First-principles data

DFT (PBEsol) gives a neutral vacancy on the In sublattice in InGaAl4Sb6 (Pm) (48 atoms/cell) (remark: doubtful) a total magnetic moment per cell of 0.203 μ_B and a largest local spin magnetic moment μ_spin of 0.038 μ_B.